Calculated properties

formula, system, theory, result
4H-silicon carbide, "N at an interstitial site next to O at an interstitial site (N_i–O_i), 4H polytype, charge +2, spin 1/2, about Cs symmetry, nucleus: C with 1 N at 1.39 Å and 3 Si at 1.85 to 1.97 Å, 1.39 Å from the atom with the most spin", HSE, "isotropic ¹³C hyperfine coupling constant -11.1 MHz; dipolar part of the ¹³C hyperfine interaction, (A∥ − A_iso)/2 11.7 MHz; spin density integrated over the atom's Voronoi cell 0.110 electrons; p contribution to the site's PAW-sphere spin magnetisation 0.050 electrons"
diamond (carbon), "F substitutional (F_C), charge -2, spin 1/2, about Cs symmetry, nucleus: C with 4 C at 1.53 to 1.55 Å, 3.7 Å from the atom with the most spin", DD-PBE0 on HSE06 geometries, "isotropic ¹³C hyperfine coupling constant 12.9 MHz; dipolar part of the ¹³C hyperfine interaction, (A∥ − A_iso)/2 0.81 MHz; spin density integrated over the atom's Voronoi cell 0.006 electrons"